At the DFT (r2SCAN) level, a C atom occupying an O lattice site adjacent to a Sc atom occupying a Hf lattice site in ferroelectric orthorhombic hafnium(IV) oxide (charge +3, at a 3-fold site of O, C1 symmetry, atom: the defect's C, with 2 O, 1 Hf and 1 Sc as neighbours) shows an on-site force constant (stiffest axis, with all other atoms held) of 52.9 eV/Å², an on-site force constant (middle axis, with all other atoms held) of 40.5 eV/Å² and an on-site force constant (softest axis, with all other atoms held) of 13.9 eV/Å².